r2SCAN+D3(BJ) predicts that Zr2GaN (R-3m) has a mean density of states in a window of roughly ±0.4 eV centred on E_F of 0.355 states/eV per atom. MS0 gives a (100)-oriented surface of AgBa2SbO6 (I4/m) (11.2 Å slab) a valence band maximum below the vacuum level of 5.7 eV. HLE16 predicts that the (11-20) surface of KLiPdCl6 (P312) (9.4 Å film) has an electron affinity (EA) of 8.6 eV. MACE-MPA-0 (machine-learned potential) gives GaSiO3 (P-31m) a C44 of 46.10 GPa, a largest normal-mode wavenumber at the simulation cell's Brillouin-zone center of 802.1 cm-1, a ν_VRH of 0.273, a polycrystalline P-wave velocity of 7.128 km/s, a transverse sound velocity v_t of the polycrystalline aggregate of 3.981 km/s and a Θ_D (elastic) of 576.2 K.